{"compound": "rhombohedral molybdenum(IV) sulfide", "system": "In substituting for Mo", "method": "DFT-HSE06", "d_min(In–S), q = 0 [Å]": 2.56, "displacement of In from the lattice site in charge state 0 [Å]": 0.02, "d_min(In–S), q = -1 [Å]": 2.54, "displacement of In from the lattice site in charge state -1 [Å]": 0.03, "d_min(In–S), q = -2 [Å]": 2.53, "displacement of In from the lattice site in charge state -2 [Å]": 0.02}